Calculated properties

Calculations on orthorhombic SrCa₂Cr₃Ni₃P₆ (F222) (at 6 gigapascals) with r2SCAN meta-GGA yield a density of states N(E) averaged over approximately EF ± 0.4 eV of 0.542 states/eV per atom.
Calculations on monoclinic BaAu₂Pb₂ (P2₁/m) with r2SCAN+rVV10 yield a density of states N(E) averaged over approximately EF ± 0.2 eV of 0.445 states/eV per atom.
Calculations on monoclinic Cd₂SnGeP₄ (C2) with PBEsol+D3(BJ) yield a calculated VBM–CBM gap of 0.59 eV.
With GGA-PBEsol, we obtain for Mn2CoPt2Pd3 (Amm2) a net spin moment of 1.32 Bohr magnetons per atom.